First-principles data

According to PBEsol ΔSCF on r²SCAN+rVV10 geometries, a surface Cu atom (bonded to 9 Cu, and to 2 C of the adsorbate; 0.2 Å above the adsorbate-free surface's top heavy atom) beside the adsorbed product of the step Et* → CH2=CH2* + H* (earlier: Et is adsorbed alone) on bare Cu(111) (coverage 1.14 per nm²) (remark: the product may have lower forms) has a Cu 2p3/2 BE (vs. E_F, one-point calibration to experiment) of 932.99 eV and a binding energy offset of the copper 2p3/2 photoemission peak from the substrate's own peak of 0.18 eV.